Calculated properties

orthorhombic HfTe2Se3 in Cmcm, start: HSE06; G₀W₀@HSE06 with spin-orbit coupling; class margin from G₀W₀ quasiparticle energies 0.44 eV; signed inversion gap at the G0W0 level (negative when bands are inverted) 0.44 eV; persistent inversion energy in the single-shot GW approximation 0.44 eV
tetragonal GaGe2Sb in I-42d, start: HSE06; G₀W₀@HSE06 with spin-orbit coupling; class margin from G₀W₀ quasiparticle energies 0.32 eV; signed inversion gap at the G0W0 level (negative when bands are inverted) 0.32 eV
tetragonal BeZnSb2 in P4_2/mmc, start: HSE06; G₀W₀@HSE06 with spin-orbit coupling; class margin from G₀W₀ quasiparticle energies 0.25 eV; signed inversion gap at the G0W0 level (negative when bands are inverted) -0.70 eV; persistent inversion energy in the single-shot GW approximation 0.00 eV
monoclinic SbAs (antimony arsenide) in C2/m, start: HSE06; G₀W₀@HSE06 with spin-orbit coupling; class margin from G₀W₀ quasiparticle energies 0.25 eV; signed inversion gap at the G0W0 level (negative when bands are inverted) -0.25 eV; persistent inversion energy in the single-shot GW approximation -0.25 eV